DFT results

polar orthorhombic (Pca21) ZrO2 with Mg on 3.12% of the cation sites and compensating vacancies on 1.56% of the O sites, clamped to the polar phase's (111) plane at -2% biaxial strain, in its own lowest orientation, one quasi-random Zr31MgO63 cell | r²SCAN (remark: not checked against measurements) | ΔE relative to the polar Pca2_1 film 0.0 meV per formula unit
Sr-substituted m-phase HfO₂ (P21/c) with a Sr cation fraction of 3.12% and a compensating O-vacancy fraction of 1.56%, clamped to the polar phase's (111) plane at 0% biaxial strain, in its own lowest orientation, one quasi-random Hf31SrO63 cell | r2SCAN+rVV10 (remark: not checked against measurements; the monoclinic phase is strongly distorted) | ΔE relative to the polar Pca2_1 film 52.0 meV per formula unit